DFT results

* slab model of the tetragonal HfO₂ (101) surface (P42/nmc, free-standing, 6 cation layers), 3.6 × 3.6 × 5.2 Å cell setting, bare surfaces, 2 Hf replaced by Al in the 2nd cation layer and 1 O removed from the slab per 45 Å² cell: r²SCAN+rVV10 (remark: not checked against measurements; the doped film is only metastable) Al solution energy referenced to α-Al2O3 and m-HfO₂ 0.646 eV per Al, change in the vacuum level difference across the slab relative to the undoped slab (surface closer to the dopants minus surface farther away) -0.84 eV
* free-standing ZrO₂ slab (parent phase: monoclinic P21/c, orientation: (1̄11), cation layers: 6), Zr-site Al doping in the outermost metal layer, 2 Al and 1 vacant O site per 44 Å² of film, uncapped: LDA on r²SCAN+rVV10 geometries (remark: not checked against measurements) Al solution energy referenced to α-Al2O3 and m-ZrO₂ 0.989 eV per Al, change in the vacuum level difference across the slab relative to the undoped slab (surface closer to the dopants minus surface farther away) 0.09 eV